Q: What does r2SCAN on HSE06 geometries give for a sulfur–tantalum defect pair (S_{O}–Ta_{Hf}) in monoclinic hafnium oxide (charge -1, spin 1, on the O site with 3 Hf at a mean 2.08 Å, about C1 symmetry, nucleus: S with 1 Ta at 2.33 Å, 3 Hf at 2.37 to 3.07 Å and 1 O at 2.68 Å, part of the defect, 2.33 Å from the atom with the most spin) (remark: the isotropic part lacks core polarization)?
A: The isotropic ³³S hyperfine constant is -5.44 MHz and the uniaxial hyperfine constant (A∥ − a)/2 of sulfur-33 is -0.54 MHz.

Q: What does r2SCAN on HSE06 geometries give for a sulfur–oxygen defect pair (S_{C}–O_{i}) in 4H-silicon carbide (4H polytype, charge +1, spin 1/2, on the quasi-cubic site of C, about C1 symmetry, nucleus: S with 4 Si at 2.17 to 2.30 Å, part of the defect, 5.59 Å from the atom with the most spin) (remark: this charge is never the stable one; the isotropic part lacks core polarization)?
A: The isotropic ³³S hyperfine constant is 0.63 MHz and the uniaxial hyperfine constant (A∥ − a)/2 of sulfur-33 is 0.14 MHz.

Task: estimate the DD-PBE0 on HSE06 geometries result for a lithium–sulfur defect pair (Li_{Ga}–S_{O}) in monoclinic gallium oxide (charge -1, spin 1/2, on the Ga site with 4 O at a mean 1.84 Å and the O site with 3 Ga at a mean 1.91 Å, about Cs symmetry, nucleus: S with 2 Ga at 2.30 Å and 1 Li at 2.37 Å, part of the defect and with the most spin) (remark: this charge is never the stable one; the isotropic part lacks core polarization).
Answer: isotropic ³³S hyperfine constant 13.4 MHz and uniaxial hyperfine constant (A∥ − a)/2 of sulfur-33 76.2 MHz